Calculated properties

| Crystal | System | Theory | Remark | Result |
|---|---|---|---|---|
| adsorbate-free Rh(111) | C atom (bonded to 3 H and Al, and to Rh of the surface; one of 2 alike) of intact adsorbed AlHMe2, coverage 1.01 per nm² | r2SCAN ΔSCF on r2SCAN+rVV10 geometries | its lab check passed, but had no case like this; at best metastable, as a reacted form is lower | Fermi-referenced C 1s XPS binding energy calibrated to a single measured peak 283.63 eV |
| interstitial oxygen at the asymmetric 35.4° Σ27 grain boundary (1 $\bar{4}$ 1)/($\bar{1}$1 $\bar{4}$ 5) in face-centred cubic copper | site ranked 1 of 91 from the most stable by a learned potential, 1.23 solute atoms per nm² | LAK + Landauer transport | the same calculation in r2SCAN missed its lab check on pure metals' clean boundaries | solute-induced increase in specific grain boundary resistance 0.147 fΩ m²; area-normalized resistance 0.318 fΩ m²; 1 − T̄ (T̄ = mean electron transmission probability) 26.4 %; areal Landauer conductance 0.8302 ×10¹⁵ S/m² |